{"compound": "non-crystalline SiO2 with 4.1 surface OH per nm²", "system": "reaction O-H* + SiHMe(OEt)2 → O-SiHMe(OEt)* + EtOH (first ligand exchange), 1.45 nm² cell", "method": "r2SCAN+rVV10", "remark": "not checked against measurements; one patch of a glass that a learned potential made", "binding energy before reaction (negative if bound) [eV]": -1.25, "ΔE_rxn from the separated reactants to the separated products [eV]": -0.71, "best-site reaction energy including product desorption, from separated reactants to separated products (best of the sites found) [eV]": -0.87, "ΔE_rxn from the separated reactants to the adsorbed products, prior to desorption [eV]": -1.25, "energy cost of desorbing the gaseous product from the surface [eV]": 0.55}
{"compound": "H/Si(110) surface, H-covered everywhere but the reaction site", "system": "reaction Al(CH3)3(g) → Al(CH3)2* + CH3* (dissociative adsorption) at two bonded surface atoms (bare Si and bare Si), 1.25 nm² cell", "method": "HSE06-D3(BJ)//r2SCAN+rVV10 with a CCSD(T) cluster correction", "remark": "not checked against measurements", "binding energy before reaction (negative if bound) [eV]": -0.79, "reaction energy ΔE, separated reactants → product [eV]": -2.72}